Calculated properties

Formula & Symmetry & System & Theory & Largest displacement of a host atom [Å] \\
\hline
SrCoSeO6 & P312, #149 & neutral interstitial hydrogen atom, supercell size: 27 atoms & r²SCAN & 0.256 \\